First-principles data

Formula  Case  Functional  Remark  Result
amorphous In-Ga oxide (In:Ga = 1:1)  O atom (of a hydroxyl; neighbours In at 2.11 Å (which has 5 O), In at 2.18 Å (5 O), In at 2.27 Å (6 O); H at 0.995 Å; 0.99 Å from the defect) at interstitial H (charge -1; as a hydroxyl; nearest metals Ga at 2.3 Å, Ga at 2.6 Å, In at 2.6 Å, Ga at 2.7 Å and In at 2.7 Å)  LAK on r2SCAN geometries  such values missed their lab check; a learned potential made the glass; metals trap two of the electrons, and in HSE06 such forms are almost never as stable as charge +1; includes a lasting rearrangement of the glass  nuclear quadrupole coupling constant C_Q of ¹⁷O -4.15 MHz; asymmetry parameter η of the electric field gradient tensor 0.71
amorphous Ga-Zn oxide (Ga:Zn = 2:1)  O atom (bonded to 2 Ga and 1 Zn; 2.31 Å from the defect) at interstitial H (charge +1; as a hydroxyl; nearest metals Ga at 2.3 Å, Zn at 2.6 Å, Zn at 2.6 Å, Ga at 3.1 Å and Zn at 3.1 Å)  r²SCAN  such values missed their lab check; a learned potential made the glass  nuclear quadrupole coupling constant C_Q of ¹⁷O 4.23 MHz; asymmetry parameter η of the electric field gradient tensor 0.89
amorphous Ga-Zn oxide (Ga:Zn = 1:1)  O atom (bonded to 1 Ga and 3 Zn; to 1 Ga and 2 Zn without the defect; 3.15 Å from the defect) at interstitial H (charge -1; as H on metal; nearest metals Zn at 1.6 Å, Zn at 1.7 Å, Ga at 2.8 Å, Ga at 3.3 Å and Zn at 3.4 Å)  r²SCAN  such values missed their lab check; a learned potential made the glass; usually not the lowest form at this charge; includes a lasting rearrangement of the glass; the sign means little, as η is near 1  nuclear quadrupole coupling constant C_Q of ¹⁷O -2.84 MHz; asymmetry parameter η of the electric field gradient tensor 1
amorphous In-Ga-O with In:Ga = 1:5  O atom (bonded to 3 Ga at 1.82 to 1.90 Å) (the higher in coupling of 2 such), quenched sample no. 4, free of defects  r²SCAN  such values missed their lab check; a learned potential made the glass  nuclear quadrupole coupling constant C_Q of ¹⁷O 5.01 MHz; asymmetry parameter η of the electric field gradient tensor 0.82
amorphous multicomponent oxide with In, Ga and Zn cations in a mole ratio of 5:1:6  O atom (bonded to 1 In, 1 Ga and 2 Zn at 1.90 to 2.18 Å), quenched sample no. 5, free of defects  r²SCAN  such values missed their lab check; a learned potential made the glass  nuclear quadrupole coupling constant C_Q of ¹⁷O 2.68 MHz; asymmetry parameter η of the electric field gradient tensor 0.10
amorphous multicomponent oxide with In, Ga and Zn cations in a mole ratio of 10:1:1  O atom (bonded to 4 In; 2.91 Å from the defect) at an O vacancy holding one H (charge -1; as H on metal; the missing O was bonded to 4 In; nearest metals In at 2.0 Å, In at 2.4 Å, Zn at 2.6 Å, In at 2.8 Å and In at 2.8 Å)  HSE06 on r2SCAN geometries  such values missed their lab check; a learned potential made the glass; it may ionize in a larger cell; metals trap two of the electrons, and in HSE06 such forms are almost never as stable as charge +1; includes a lasting rearrangement of the glass  nuclear quadrupole coupling constant C_Q of ¹⁷O 2.32 MHz
Ga2O3 with an amorphous structure  O atom (bonded to 3 Ga; 2.86 Å from the defect) at interstitial H (charge -1; as H on metal; nearest metals Ga at 1.6 Å, Ga at 2.0 Å, Ga at 3.1 Å, Ga at 3.6 Å and Ga at 3.6 Å)  r²SCAN  such values missed their lab check; a learned potential made the glass; usually not the lowest form at this charge  nuclear quadrupole coupling constant C_Q of ¹⁷O 5.50 MHz; asymmetry parameter η of the electric field gradient tensor 0.08
amorphous In-Zn oxide (In:Zn = 1:3)  O atom (bonded to 3 In and 1 Zn; 3.05 Å from the defect) at an O vacancy (charge +2; the missing O was bonded to 4 Zn; nearest metals Zn at 1.5 Å, Zn at 1.9 Å, Zn at 2.8 Å, Zn at 2.9 Å and Zn at 3.0 Å)  r²SCAN  such values missed their lab check; a learned potential made the glass; includes a lasting rearrangement of the glass  nuclear quadrupole coupling constant C_Q of ¹⁷O 3.17 MHz; asymmetry parameter η of the electric field gradient tensor 0.62